Simulation summary

At the HSE06//r2SCAN+rVV10 level, the reaction HCl(g) → HCl(surface, split or whole) on 4H-SiC(0001), with one H on each top Si atom, after adsorbing 4.1 HCl per nm² (0.98 nm² cell) (remark: r2SCAN+rVV10 missed its lab check on metals; a rebuilt layer, which a real surface needn't reach; on the hexagonally stacked one of this polytype's two terraces) shows an average ΔE of reaction over the coverage range from zero to the present coverage of -0.45 eV and a mean reaction energy between 3.1 nm⁻² and this coverage of -0.60 eV.